Computed values

Hf1 Pt1 Se6 Sn1 (P3m1, #156), uniaxially strained by +1% along [1-100]
functional: PBE+D3(BJ)
strain energy: 0.723 meV/atom
uniaxial stress σ (positive in tension): 1.024 GPa

HfNb2TiO8 (Cmm2)
functional: PBEsol
remark: doubtful
electron spin polarization in an energy window around E_F: 37.99 %